PET-OMAD-S (machine-learned potential) predicts that tetragonal CdZnTe₂ (P4̄m2) has a lowest ω_opt(Γ) (< 0 if imaginary) of 44.25 cm⁻¹. DFT-PBE gives orthorhombic BAl₃N₄ (Pmm2) a calculated density of 3.259 g/cm^3, a mean distance to the closest neighbouring atom of 1.748 angstrom, a cell parameter a of 2.978 angstrom, a b of 5.978 angstrom, a length of lattice vector c of 4.229 angstrom and an average distance from the B site to its 4 nearest neighbors of 1.674 angstrom. GW (G0W0 from PBE) predicts that monoclinic GePb₂O₆ (C2) has a theoretical bandgap of 0.68 eV. PBE+D3(BJ) gives Cd5PbS5Se (P3m1) (at 0.5 GPa) an electron effective mass m* of 0.22 m0. Experiment gives AlAs (F-43m) a shear modulus of 44 GPa and a Young's modulus of 116 GPa. DFT-PBEsol gives wurtzite AlAs (P63mc) a Voigt–Reuss–Hill shear modulus of 37.84 GPa, an isotropic Young's modulus in the Voigt–Reuss–Hill (VRH) scheme of 96.67 GPa, a C11 of 128.2 GPa, a C12 of 50.61 GPa and a C13 of 36.73 GPa. PET-OMat-S (machine-learned potential) predicts that Ru2PtNiSi4 (Pm) has a Voigt–Reuss–Hill shear modulus of 88.25 GPa and an isotropic Young's modulus in the Voigt–Reuss–Hill (VRH) scheme of 228.7 GPa. EAM (force field) predicts that monoclinic WMo (P2₁/m) has a volume per atom of 15.8 Å³ per atom. DFT (LDA) predicts that AlBN2 (P3m1) (remark: doubtful) has a D(E) averaged from about 0.4 eV below to about 0.4 eV above EF of 0.085 states/eV per atom.